Calculated properties

r²SCAN run on CsNb9C6Se6 (P-31m), (0001) surface finished: electron work function = 1.2 eV